Computed values

Task: estimate the DFT (PBEsol) result for Fe2MnNiB4 (Pm) (1 + 1 superlattice).
Answer: density 7.087 g/cm³, mean distance to the nearest neighbour 1.950 Å, lattice constant a 3.988 Å, lattice constant b 2.960 Å, lattice constant c 5.331 Å and β of the conventional cell 90.36 °

Task: estimate the DFT (PBE) result for FeCoPt3PdNi2 (Pmm2) (2 + 2 superlattice).
Answer: density 14.15 g/cm³, mean distance to the nearest neighbour 2.612 Å, lattice constant a 3.756 Å, lattice constant b 3.834 Å, lattice constant c 15.05 Å and mean distance from Fe to its 12 nearest neighbours 2.680 Å

Q: What does DFT (PBEsol) give for hexagonal Nb2Ta4C3N3 (P-62m) (1 + 1 superlattice)?
A: The density is 12.50 g/cm³, the mean distance to the nearest neighbour is 2.225 Å, the lattice constant a is 5.155 Å, the lattice constant c is 5.704 Å, the mean distance from N to its 6 nearest neighbours is 2.242 Å and the mean distance from C to its 6 nearest neighbours is 2.224 Å.

Task: estimate the r2SCAN meta-GGA result for tetragonal SrSe2 (I4/mmm).
Answer: density 4.412 g/cm³, mean distance to the nearest neighbour 2.685 Å, lattice constant a 4.189 Å, lattice constant c 10.54 Å and mean distance from Se to its nearest neighbour 2.427 Å